Computed values

A Se-for-S substitution (Se_S) (6-fold site) in RaCrS2 (P4/nmm, #129) (1/16 substitution) was studied in PBEsol, where its D(E) averaged from about 0.4 eV below to about 0.4 eV above EF equals 0.230 states/eV per atom, its DOS spin polarization near EF equals 67.77 %, its net μ_spin per cell equals 31.81 μB and its maximum spin magnetic moment on a single atom equals 3.331 μB.
CsY2TlSe4 (P-6m2) was studied in optPBE-vdW (remark: doubtful: it includes the strain energy of another functional's geometry), where its formation energy per atom equals -1.65 eV per atom.